When the conversion of surface-bound SiH4 to surface-bound SiH3 and one H adatom on Mo(110) with acac preadsorbed at an areal density of 1.7 nm⁻² (1.75 nm² cell, acac: acetylacetonate) is calculated with rev-vdW-DF2 (remark: this method missed its lab check on clean surfaces' barriers; the search may have missed a lower arrangement of the layer; no saddle, as the path falls straight to the products; the top lies below the separated reactants or products), the E_max(proposed path) − E(gas-phase reactant) is -2.32 eV. We ran optB88-vdW//rev-vdW-DF2 on H abstraction from adsorbed BH2OC(CH3)(CHC(CH3)(O)), giving BHOC(CH3)(CHC(CH3)(O))* + H*, on Ir(211) (remark: the same calculation in rev-vdW-DF2 missed its lab check; the path may not begin at the reactant's pose; no saddle, as the path falls straight to the products) and found that its E_max(proposed path) − E(gas-phase reactant) is -2.51 eV.